Ir(111), with a quarter layer of O in fcc hollows (2×2), surface Ir atom (bonded to H and 9 Ir; 1.2 Å below the adsorbate-free surface's top heavy atom) beside adsorbed atomic H, coverage 0.98 per nm²; r2SCAN+rVV10; bond length Ir-H 1.59 Å; bond length Ir-Ir 2.72 Å